Computed values

Pb4TiO6 (Cc) was studied in r2SCAN, where its formation energy per atom equals -1.74 eV/atom.
O4SeV (P21/c, #14) was studied in HSE06, where its formation energy per atom equals -1.66 eV/atom.
Co5Ga2Mn (I4/mmm, #139) was studied in r2SCAN, where its formation energy per atom equals -0.14 eV/atom.
Nb4SiTe4 (Pbam, #55) was studied in r2SCAN, where its formation energy per atom equals -0.73 eV/atom.
S2SnTi (R-3m, #166) was studied in r2SCAN, where its formation energy per atom equals -1.11 eV/atom.
Ba15CdO4F24 (Cm) was studied in PBE0, where its formation energy per atom equals -3.67 eV/atom.
Within r2SCAN, BaMg2In2 (I4/mmm) is found to have a formation energy per atom of -0.42 eV/atom.
Within r2SCAN+rVV10, CuInSiTe4 (I-4) is found to have a formation energy per atom of -0.22 eV/atom.